DFT results

Calculations on P substituting for As in CaTaAs2 in R-3m (1 in 14) with r²SCAN yield a density of states within about 0.4 eV of the Fermi level of 0.412 states/eV per atom.